DFT results

crystal; symmetry; system; method; remark; density of states N(E) averaged over approximately EF ± 0.4 eV [states/eV per atom]
TiNbRu2; Fm-3m, #225; neutral Ti antisite on the Nb site, 32-atom cell; GGA-PBEsol; -; 0.738
thiospinel NiCo2S4; -; P substitutional on S, 12.5% P; GGA-PBEsol; -; 0.557
W3MoSi8; P2/m, #10; neutral missing Si atom (site 1 of 4), 24-atom cell; r²SCAN; -; 0.347
Ti2AlC MAX phase; P63/mmc; B substituting for C, 1 in 8; LDA; -; 0.427
CaPd2As2; P4/mmm, #123; -; WC; -; 0.426
TaGe2; P6222, #180; -; LDA (VWN); -; 0.339
Pb3Si5; Pmm2, #25; B substitutional on Si (site 2 of 5), 1 in 20; GGA-PBEsol; -; 0.281
Cu; Fm-3m; neutral N interstitial, 27-atom cell; GGA-PBEsol; -; 0.313
Sc3RuIr2P3; Amm2, #38; As substitutional on P (next to 4 Ir, 2 Ru and 3 Sc), 8.33% As; vdW-DF-C09; -; 0.458
Ti3TaSi8; Cm, #8; neutral C in an interstitial position, 24-atom cell; GGA-PBEsol; -; 0.368
HfSn3Se8; P2/m; Te substituting for Se (site 3 of 4), 1 in 16; PBE+D3(BJ); -; 0.187
Mo3B2; P4/mbm, #127; -; GGA-PBE; -; 0.532
TaWTe4; P-6m2, #187; Br substitutional on Te (next to 3 W), under -3% of biaxial strain in the (0001) plane, 25% Br; LDA+SOC; doubtful; 0.833
RuNiCu2Al4; Cmmm, #65; Pd substitutional on Cu, 25% Pd; LDA; -; 0.373
ZrMoS4; P-6m2, #187; neutral Mo antisite on the Zr site, 24-atom cell; GFN1-xTB (tight binding); doubtful: it relaxed to a cell whose proportions differ from the given one's by over 8%; 0.338
RuCoAl2; Fm-3m, #225; Cd substitutional on Al, 1 in 16; GGA-PBEsol; doubtful; 0.574
NiSbS; P213, #198; neutral missing S atom, 24-atom cell; GGA-PBEsol; -; 0.461
MoN; P63/mmc; S substituting for N, 1 in 16; LDA; -; 0.470
MgZn2As2P4; P-42m; -; LDA; -; 0.264
Si2CGe; P3m1, #156; neutral missing Ge atom (site 2 of 2), 32-atom cell; GGA-PBEsol; -; 0.163
TaWCN; Pmm2; -; GGA-PBE; -; 0.115
D011 NiAl3; -; -; RPBE+SOC; -; 0.282
Ti2VN3; I4/mmm, #139; -; GGA-PBEsol; -; 0.546
A15 Ti3Au; -; Hf substitutional on Ti, 8.33% Hf; r²SCAN; -; 0.988